Calculated properties

Crystal, Symmetry, Theory, Result
Na2NiO3, Fddd, r2SCAN+U, minimum Ni–O interatomic distance 1.91 angstrom; minimum Na–O interatomic distance 2.18 angstrom
NpFe4P12, Im-3, r2SCAN, P 3p PDOS per atom integrated over occupied states 3.4; DOS-weighted average of E − E_VBM over occupied P 3p states -4.33 eV